DFT results

olivine-type dicalcium germanate
functional: HSE06
computed smallest valence-to-conduction band separation at the same k-point: 5.55 eV
computed band gap including spin-orbit coupling: 5.45 eV

Hg<sub>2</sub>AgF<sub>3</sub> (#12)
functional: HSE06
computed smallest valence-to-conduction band separation at the same k-point: 2.99 eV

ScSbTe3 (Pnma)
functional: HSE06
computed smallest valence-to-conduction band separation at the same k-point: 1.18 eV
computed band gap including spin-orbit coupling: 0.95 eV

chalcopyrite CdGeAs2 (I-42d)
functional: HSE06+D3
computed smallest valence-to-conduction band separation at the same k-point: 0.70 eV
ρ<sub>calc</sub>: 5.73 g/cc
energy above the convex hull of competing phases: -11 meV per atom
experiment: band gap 0.55 eV (chalcopyrite), density 5.6 g/cm³ (chalcopyrite, pycnometric)